Computed values

TASK on r2SCAN geometries gives crystalline Si3Ge (P-4m2) with 2.5×10²⁰ cm⁻³ of Al impurities at 2.08% Ge-site occupancy (neutral dopants arranged periodically in an ordered alloy, fixed undoped r2SCAN cell, without spin-orbit interaction) (remark: not checked against measurements) an E_VBM − EF of 0.171 eV and a depth of the Fermi level below the CBM of 0.898 eV.